Computed values

Q: What does RPBE + defect scattering theory give for interstitial N in orthorhombic nickel monosilicide (NiSi) (Pnma, #62) (remark: not checked against measurements)?
A: The residual resistivity in the dilute limit (averaged over directions) is 22.2 μΩ cm per at.%.

Q: What does r2SCAN+rVV10//PBE0-D3(BJ) give for the gas-phase reaction AlH(CH3)Cl → AlCl + CH4 (remark: not checked against measurements)?
A: The reaction enthalpy at 298 K is 77.5 kJ/mol.

Task: estimate the r2SCAN with HSE06 band edges result for interstitial Ag in C (Fd-3m) (in the growth that favours it most, with chemical potentials relative to the elements of 0 eV for Ag) (remark: a lower state may be missing; not converged with the cell's size; not checked against measurements).
Answer: formation energy with Fermi level at valence band top (charge +1) 22.96 eV, formation energy with Fermi level at valence band top (charge 0) 25.11 eV, formation energy with Fermi level at valence band top (charge -1) 28.73 eV and formation energy with Fermi level in mid gap 25.11 eV

Task: estimate the rev-vdW-DF2 result for HCOOH on O-terminated TiN(111), with a full O layer occupying the next N layer's sites (coverage 1.08 per nm², reacted: split into CHO2 (on Ti) and H (on O), 1 O-H bond opened) (remark: not checked against measurements; an idealized termination; other products may be lower).
Answer: reactive adsorption energy from the gas (negative if exothermic) -1.04 eV

Q: What does DD-r2SCAN give for Ag on Zn's site in wurtzite ZnO (P63mc) (net spin 2 μB at charge +1 and 1 μB at charge 0) (remark: such barriers missed their lab check, and real ones can be far lower)?
A: The Marcus capture barrier (electron capture at charge +1) is 1.86 eV and the Marcus capture barrier (hole capture at charge 0) is 0.00 eV.

Q: What does PBEsol + dilute-defect thermodynamics with r2SCAN vibrations give for antisite Mo on the Si sublattice in tetragonal pentamolybdenum trisilicide (Mo₅Si₃) (I4/mcm, #140) (site of multiplicity 8 and site symmetry m.2m) (remark: not checked against measurements)?
A: The log10 of the equilibrium concentration per lattice site at 400 °C (stoichiometric crystal) is -9.0, the log10 of the equilibrium concentration per lattice site at 400 °C (0.2 at.% excess Mo) is -2.7 and the log10 of the equilibrium concentration per lattice site at 400 °C (0.2 at.% excess Si) is -15.3.

Q: What does r2SCAN+rVV10 give for Mo(CO)6 adsorbed on a full inhibitor layer of butanal (bound by butanal → C4H7O* + ½ H2; 4.0 per nm²), less one molecule per cell, on W (110), bare (1.48 nm² of surface per supercell)?
A: The shortest distance from the molecule's O to the surface's W is 2.26 Å, the height of the precursor's Mo above the undisturbed layer's top heavy atom is 0.6 Å and the net Bader charge of the adsorbed molecule is -0.16 e.

Q: What does r2SCAN+rVV10 give for Al₀.₇₅Sc₀.₂₅N, layered hexagonal, buckling suppressed by constraint, B dopant on 8.33% of cation sites (in-plane lattice fixed to that of wurtzite (0001) at -1% biaxial strain, one Al₃₂Sc₁₂B₄N₄₈ special quasirandom structure)?
A: The volume per cation site is 20.14 Å³, the c/a ratio is 1.455 and the mean in-plane stress (positive if tensile) is -20.6 GPa.

Task: estimate the HSE06-D3(BJ)//r2SCAN+rVV10 result for the etch step (*O)2SiF2 + CF2(g) → (*O)SiF2-CF2-*O (CF2 inserting into the Si-O back bond) on α-quartz SiO2(0001) with 9.7 F per nm² (1.44 nm² cell) (remark: not checked against measurements).
Answer: adsorption energy before reaction (negative if bound) -0.19 eV and reaction energy (from the separated reactants to the product) -0.60 eV

Q: What does r2SCAN-D4//ωB97X-D3(BJ) give for gaseous RhCp(PF3) (name: (cyclopentadienyl)(trifluorophosphine)rhodium) (remark: a ground state's spin is unsure)?
A: The electronic energy of the triplet relative to the singlet is -0.07 eV.

Task: estimate the ωB97X-D3(BJ) result for gaseous La(OH)⁺ (doublet, cation of: hydroxolanthanum).
Answer: zero-point energy 0.337 eV

Q: What does B2GP-PLYP-D3(BJ)//ωB97X-D3(BJ) give for gaseous Si(allyl)Cl3 (name: (allyl)trichlorosilane) (remark: not checked against measurements)?
A: The vertical ionization energy is 9.79 eV, the adiabatic ionization energy is 9.20 eV, the adiabatic electron affinity is 0.34 eV and the anion vertical detachment energy is 2.56 eV.

Q: What does r2SCAN+rVV10 give for polar orthorhombic (Pca21) HfO2 with Se on 6.25% of the anion sites (no applied stress, Hf₃₂O₆₀Se₄ supercell, polarity inversion in 32 f.u. via the lowest-energy unconstrained route found)?
A: The volume per cation site (at the transition state) is 34.58 Å³ and the calculated band gap (at the transition state) is 2.68 eV.

Task: estimate the HSE06 + Boltzmann transport with a constant relaxation time result for NaCu4Sb2 (R-3m) (r2SCAN structure) (remark: the same calculation in r2SCAN missed its lab check on Hall coefficients for a constant mean free path; the mean Hall coefficient's sign depends on the scattering that is assumed; so anisotropic that a polycrystal's value can lie far from the mean; numerically unsure, as it hardly conducts in one direction).
Answer: ordinary weak-field Hall coefficient at 295 K (negative if electron-like) (field along a) -0.257 ×10⁻¹⁰ m³/C, ordinary weak-field Hall coefficient at 295 K (negative if electron-like) (field along c) 4.68 ×10⁻¹⁰ m³/C and ordinary weak-field Hall coefficient at 295 K (negative if electron-like) (averaged over directions) 1.39 ×10⁻¹⁰ m³/C

Task: estimate the HSE06 result for Cl interstitial in amorphous In-Ga-Zn-O (In:Ga:Zn = 1:3:6) (at a site where it rests at charge -1 as a chloride ion, with Cl bonded to Zn at 2.53 Å, Ga at 2.58 Å, Zn at 2.71 Å, Zn at 2.77 Å, In at 2.84 Å, Fermi level at the conduction band minimum, against ½Cl2) (remark: a learned potential made the glass; not checked against measurements; one site in one model).
Answer: formation energy (charge -1) -0.81 eV

Q: What does r2SCAN give for an O atom (bonded to 1 Ga and 3 Zn; 2.85 Å from the defect) at interstitial H (charge -1; as a hydroxyl; nearest metals Ga at 2.3 Å, Zn at 2.5 Å, Zn at 2.8 Å, Zn at 2.9 Å and Zn at 3.0 Å) in Ga-Zn-O in the amorphous phase (Ga:Zn at. ratio 1:1) (remark: such values missed their lab check; a learned potential made the glass; metals trap two of the electrons, and in HSE06 such forms are almost never as stable as charge +1; includes a lasting rearrangement of the glass)?
A: The quadrupole coupling C_Q of ¹⁷O is -3.34 MHz and the field-gradient asymmetry η is 0.04.